compound, symmetry, system, theory, remark, result
α-aluminum oxide, -, "copper-for-aluminum substitution, charge -1, spin 1/2, about C1 symmetry, nucleus: Al with 6 O at 1.84 to 1.98 Å, 3.54 Å from the atom with the most spin", DD-PBE0 on HSE06 geometries, -, quadrupole coupling eQVzz/h of ²⁷Al 2.43 MHz; net spin on the atom (in its Voronoi cell) 0.002 electrons
Si2H6* → SiH3SiH2* + H* on Ru(0001) precovered with 11.8 Si/nm², -, 1.02 nm² cell, RPBE//rev-vdW-DF2, "the layer has a lower arrangement that the search missed; the reactant is unbound in this method, so this means little", activation barrier from the adsorbed reactant 0.28 eV
MgO (magnesia), -, "germanium-for-magnesium substitution, neutral, 1e20 defects/cm³", HSE06 (partly with r2SCAN force constants) + T-matrix and Boltzmann transport, the same calculation in r2SCAN missed its lab check, mean phonon-defect scattering rate from the force-constant change alone (2 THz) 0.12 ns⁻¹; mean phonon-defect scattering rate from the force-constant change alone (3 THz) 0.72 ns⁻¹; mean phonon-defect scattering rate from the force-constant change alone (4 THz) 3.2 ns⁻¹; mean phonon-defect scattering rate from the force-constant change alone (6 THz) 89 ns⁻¹; mean phonon-defect scattering rate from the force-constant change alone (8 THz) 96 ns⁻¹; mean phonon-defect scattering rate from the force-constant change alone (12 THz) 130 ns⁻¹
amorphous oxide with a metal composition of In:Ga:Zn = 5:1:6, -, "O atom (of a hydroxyl; neighbours Zn at 2.09 Å (which has 5 O), In at 2.13 Å (6 O); H at 0.978 Å; 0.98 Å from the defect) at interstitial H (charge -1; as a hydroxyl; nearest metals In at 2.5 Å, In at 2.6 Å, Zn at 2.6 Å, Zn at 2.7 Å and In at 2.9 Å)", LAK ΔSCF on r2SCAN geometries, "a learned potential made the glass; it may ionize in a larger cell; metals trap two of the electrons, and in HSE06 such forms are almost never as stable as charge +1; includes a lasting rearrangement of the glass; without the cell's charged background, about 0.2 eV higher per unit of positive charge", core-level O 1s binding-energy shift (relative to its element's mean in the defect-free film) 0.43 eV
"a-InGaZnO4 (low density, 5.53 g/cc)", -, "Ga atom (bonded to 4 O; 3.77 Å from the defect) at an O vacancy (charge +2; the missing O was bonded to 1 In, 1 Ga and 1 Zn; nearest metals Ga at 2.0 Å, Zn at 2.1 Å, In at 2.3 Å, Ga at 2.6 Å and Ga at 3.3 Å)", HSE06 on r2SCAN geometries, such values missed their lab check; a learned potential made the glass; includes a lasting rearrangement of the glass, quadrupole coupling C_Q of ⁷¹Ga -17.3 MHz
an isolated pair of neutral Na and Cd atoms, -, "lowest electronic state found, head-on collision, by centre-of-mass energy", scalar-relativistic PBE0, not checked against measurements, distance of closest approach (at 1 eV) 2.267 Å; distance of closest approach (at 3 eV) 1.937 Å; distance of closest approach (at 10 eV) 1.564 Å; distance of closest approach (at 30 eV) 1.270 Å; distance of closest approach (at 100 eV) 0.990 Å; distance of closest approach (at 300 eV) 0.735 Å
"tetragonal P42/nmc ZrO2 with Ba and W substituting 6.25% and 6.25% of the cations, respectively", -, "stress-free, one quasi-random Zr28Ba2W2O64 cell", PBEsol, "not checked against measurements; the tetragonal cell is distorted, and is tetragonal only on average", mean optical permittivity 5.56
perovskite phase of SrTiO3, -, "(111) film at +1% biaxial strain, space group Cc", r2SCAN+rVV10, not checked against measurements, strain energy relative to the stress-free cell 12.3 meV per formula unit; mean in-plane stress (positive if tensile) 3.3 GPa
"bare Si0.5Ge0.5(100), with buckled dimers (p(2×2))", -, "recoil ejection of Ge from the surface, kick 50° from the outward normal at a random open azimuth to the Ge atom, which has 2 Ge-Ge and 1 Ge-Si bonds to the surface and is outermost, 1.22 nm² cell at 0 K", RPBE on r2SCAN geometries, not checked against measurements, frozen-atom removal energy (to take neutral Ge far away with every atom frozen) 4.74 eV
ordered Ga0.125Al0.875N, Cm, "zirconium-for-aluminum substitution, an ordered alloy, on the 4b site with 4 N neighbours at a mean 1.89 Å", r2SCAN, -, unpaired electrons (charge +1) 0.0; unpaired electrons (charge 0) 1
CoH(PF2)(PF3)* dissociation into CoH(PF3)* and PF2* on the Al/Co-terminated CoAl(110) surface, -, -, optB88-vdW//rev-vdW-DF2, this method puts whole depositions too far uphill; a ligand is bound by another atom than usual; the program warned about an electronic state, reaction energy (each species adsorbed separately) 0.15 eV
t-tellurium, -, tungsten in an interstitial position, r2SCAN+rVV10 with HSE06 band edges, an unsure finite-size correction; a lower state may be missing; a charge may not be stable; such peaks were too low in GaN; this method missed its lab check on levels, emission peak if radiative (electron capture at charge +2) 0.29 eV